Crystal & Space group & Case & Method & Result \\
\hline
Si$_2$Te & Cmcm & - & r2SCAN+rVV10 & volume 26 Å³ per atom \\
KAgC2 & P42/mmc & - & PBEsol & volume 24 Å³ per atom \\
SnV & P6/mmm & +2% biaxial strain parallel to (10-10), zero out-of-plane strain & vdW-DF & electronic DOS in a window of about ±0.2 eV centered on the Fermi energy 0.876 states/eV per atom \\
HfNAt & Pmmn & - & vdW-DF2 & conduction-band effective mass 0.45 m_e \\